Calculated properties

formula & symmetry & case & theory & average DOS within approximately ±0.4 eV of the Fermi level [states/eV per atom] \\
\hline
intermetallic TaVAl6 & P4/mmm, tetragonal & Zr(Ta) defect, 1 out of 4 & MS1 & 0.246 \\
intermetallic Sc2HfIn3 & P4/mmm, tetragonal & V(In)[0] defect (next to 4 In and 8 Sc), 24-atom supercell & r2SCAN+SOC & 0.798 \\